Simulation summary

We ran transition-state theory on rev-vdW-DF2//r2SCAN+rVV10 on tetrakis(dimethylamido)hafnium adsorbed on a full inhibitor layer of 1-octanethiol (bound by OctSH + OH* → C8H17S* + H2O; 4.2 per nm²), less one molecule per cell, on amorphous HfO2 with 6.7 OH per 100 Å² of surface (1.19 nm² supercell) (remark: not checked against measurements; one patch of a glass that a learned potential made; with estimated vibrations) and found that its lg(k_des/s⁻¹), molecular desorption, T = 150 °C is 12.1.
When the reaction [C8H17O3P]H* + Ru(EtCp)2 → [C8H17O3P]Ru(EtCp)* + EtCpH (Ru(EtCp)2 = bis(ethylcyclopentadienyl)ruthenium) at a full inhibitor layer of octylphosphonic acid (bound by OctPO3H2 + OH* → PC8H18O3* + H2O; 4.1 per nm²) on amorphous SiO2 with 4.1 OH per 100 Å² of surface (1.45 nm² slab cell, gas phase at 10 Pa) is calculated with transition-state theory on ωB97M-V//r2SCAN+rVV10 (remark: not checked against measurements; from a constrained structure, not a true saddle; one patch of a glass that a learned potential made; the final products' energy is unknown; the slab has a lower form; with estimated vibrations), the log10 of the net rate per site in s⁻¹ at 150 °C, ignoring competing reactions is -64.8, the log10 of the net rate per site in s⁻¹ at 250 °C, ignoring competing reactions is -53.1 and the log10 of the net rate per site in s⁻¹ at 350 °C, ignoring competing reactions is -45.0.
When the reaction NiCp2 → Ni(C5H5)* + C5H5* (NiCp2 = bis(cyclopentadienyl)nickel) on bare TiN(100) surface (1.16 nm² supercell) is calculated with r2SCAN+rVV10 (remark: this method missed its lab check on barriers; from a constrained structure, not a true saddle), the ETS − E(separated reactants) is -1.39 eV.